First-principles data

When SrCaRh2Zn [Imm2] is calculated with PET-OMat-S (machine-learned potential), the min. optical phonon freq. at Γ (imag. as negative) is 75.18 1/cm.